Simulation summary

We ran r2SCAN+D3(BJ)-ATM on S substituting for O (6-fold site) in RbSr2BiO5 in Immm (1 in 20) (remark: doubtful: it includes the strain energy of another functional's geometry) and found that its substitutional energy is 3.9 eV. We ran PET-OMat-S (machine-learned potential) on Sb substituting for Cr (14-fold site) in Cr in Pm-3n (1 in 32) and found that its substitutional energy is 1.6 eV. We ran SevenNet-0+D3(BJ) (machine-learned potential) on As substituting for S in Zn4S2SeTe in P-4m2 (1 in 8) and found that its substitutional energy is 1.7 eV. When a Zn dopant on a Cd site in tetragonal CdGeN2 in I-42d, tetragonal (substituted fraction x = 1/10) is calculated with r²SCAN, the substitutional energy is -0.6 eV. When an In dopant on a Zn site in tetragonal AgZn2MnS4 in I-42m, tetragonal (substituted fraction x = 1/8) is calculated with r²SCAN, the substitutional energy is -0.4 eV. When a W dopant on a Ga site in Ti2GaN MAX phase (substituted fraction x = 1/8) is calculated with PBEsol, the substitutional energy is 2.2 eV. When a Pb dopant on a Sn site in hexagonal PtCuZn3Sn2 in P63/mmc, hexagonal (substituted fraction x = 1/12) is calculated with r²SCAN, the substitutional energy is 0.5 eV. We ran LDA on a Pd dopant on a Si site (site 3 of 3) in orthorhombic BaSi2 in Pnma, orthorhombic (substituted fraction x = 1/16) (remark: doubtful: it includes the strain energy of another functional's geometry) and found that its substitutional energy is 0.5 eV.